Simulation summary

Ir(CH₂CHCH₂)₃(ads) → Ir(CH₂CHCH₂)₂(ads) + CH₂CHCH₂(ads) on Ir(100) was studied in optB88-vdW//rev-vdW-DF2 (remark: this method puts whole depositions too far uphill), where its energy of reaction with all species adsorbed separately equals -4.06 eV.

Within rev-vdW-DF2, the surface step RuCl₂(CO)₃* + AlCl₂* → RuCl(CO)₃* + AlCl₃* on the Al/Ru-terminated (110) face of RuAl (remark: this method puts whole depositions too far uphill) is found to have an energy of reaction with all species adsorbed separately of -0.77 eV.

SiHI₃* → SiI₃* + H* on the Si-terminated (101̄1) surface of hexagonal MoSi₂ was studied in optB88-vdW//rev-vdW-DF2 (remark: not checked against measurements; the surface itself rearranges; an adsorbate has partly split), where its energy of reaction with all species adsorbed separately equals -1.11 eV.

Within optB88-vdW//rev-vdW-DF2, the reaction Rh(C2H4)2(acac)* → Rh(CH3C(O)CHC(CH2)O)(C2H4)2* + H* on Rh(111) precovered with 15.9 Si per nm² (1.57 nm² cell, acac: acetylacetonate) (remark: this method puts whole depositions too far uphill) is found to have an energy of reaction with all species adsorbed separately of -0.70 eV.

The etch step (*Si)3SiCl + HF(g) → (*Si)2SiClF + *SiH (HF breaking the Si-Si back bond) on Si(111) surface with each topmost Si atom bonded to one H atom (1.15 nm² cell) was studied in rev-vdW-DF2//r2SCAN+rVV10 (remark: not checked against measurements; other bonds change too), where its energy of reaction (infinitely separated reactants to product) equals -0.18 eV.

the reaction Ni(EtCp)2* → Ni(cyclo[C(CHCH3)CHCHCHCH])(EtCp)* + H* on Ni/Si-terminated NiSi(111) precovered with 1.3 (EtCp) per nm² (1.54 nm² cell) was studied in rev-vdW-DF2 (remark: this method puts whole depositions too far uphill), where its energy of reaction with all species adsorbed separately equals -0.99 eV.

Within rev-vdW-DF2, the reaction Al(CH3CH(CH2)CH3)2* + Ti(N(CH3)2)2Cl2* → Al(CH3CH(CH2)CH3)2Cl* + Ti(N(CH3)2)2Cl* on Al-terminated Al3Ti(110) (remark: this method puts whole depositions too far uphill) is found to have an energy of reaction with all species adsorbed separately of 0.06 eV.

Within r2SCAN+rVV10//rev-vdW-DF2, Al(C₂H₅)Cl(a) → Al(C₂H₅)(a) + Cl(a) on the Al-terminated (100) face of NiAl (remark: this method puts whole depositions too far uphill) is found to have an energy of reaction with all species adsorbed separately of -0.60 eV.